Formula, Case, Method, Quadrupole coupling eQVzz/h of ¹⁴N [MHz], Net spin on the atom (in its Voronoi cell) [electrons]
wurtzite aluminium nitride, "N interstitial neighboring a N interstitial, charge -1, spin 1/2, about C1 symmetry, nucleus: N with 4 Al at 1.82 to 1.95 Å, 2.39 Å from the atom with the most spin", r²SCAN on HSE06 geometries, -1.12, 0.056